We ran HSE06 on r2SCAN geometries on a Zn atom (bonded to 4 O at 1.95 to 2.07 Å) in non-crystalline In–Ga–Zn oxide with [In]:[Ga]:[Zn] = 1:1:4 (defect-free, quenched sample 5) (remark: such values missed their lab check; a learned potential made the glass; the sign means little, as η is near 1) and found that its C_Q (e²qQ/h) of ⁶⁷Zn is -16.1 MHz.

We ran LAK on r2SCAN geometries on a Zn atom (bonded to 4 O; 3.87 Å from the defect) at an O vacancy (charge 0; the missing O was bonded to 1 In, 1 Ga and 2 Zn; nearest metals Zn at 1.6 Å, Zn at 1.6 Å, In at 2.0 Å, Ga at 2.3 Å and Zn at 3.3 Å) in non-crystalline In–Ga–Zn oxide with [In]:[Ga]:[Zn] = 2:1:3 (remark: such values missed their lab check; a learned potential made the glass) and found that its C_Q (e²qQ/h) of ⁶⁷Zn is -29.1 MHz.

When a Zn atom (bonded to 3 O; to 4 O without the defect; 3.44 Å from the defect) at interstitial H (charge -1; as H on metal; nearest metals Zn at 1.7 Å, Zn at 1.7 Å, Ga at 2.9 Å, Zn at 3.2 Å and Zn at 3.2 Å) in gallium zinc oxide (amorphous, 1 Ga per 5 Zn) is calculated with HSE06 on r2SCAN geometries (remark: such values missed their lab check; a learned potential made the glass; usually not the lowest form at this charge), the C_Q (e²qQ/h) of ⁶⁷Zn is 48.0 MHz.

We ran r2SCAN on a Zn atom (neighbours O at 1.89, 1.91 and 1.94 Å; nearest metal Zn at 2.71 Å; 1.85 Å from the defect) at an O vacancy (charge +2; the missing O was bonded to 4 Zn; nearest metals Zn at 1.9 Å, Zn at 1.9 Å, Zn at 2.1 Å, Zn at 2.3 Å and Zn at 3.4 Å) in indium zinc oxide (amorphous, 1 In per 5 Zn) (remark: such values missed their lab check; a learned potential made the glass; includes a lasting rearrangement of the glass) and found that its C_Q (e²qQ/h) of ⁶⁷Zn is 49.8 MHz and its asymmetry parameter η of the electric field gradient tensor is 0.34.